First-principles data

According to LDA, CdMgZnS₃ (Cc, no. 9) (remark: doubtful: it includes the strain energy of another functional's geometry) has a mixing enthalpy with respect to Cc CdZn₂S₃ and Cc CdMg₂S₃ of 3.575 meV atom⁻¹. At the LDA level, Cd₂MgZn₃S₆ (P1, no. 1) (remark: doubtful: it includes the strain energy of another functional's geometry) shows a mixing enthalpy with respect to Cc CdZn₂S₃ and Cc CdMg₂S₃ of 4.899 meV atom⁻¹.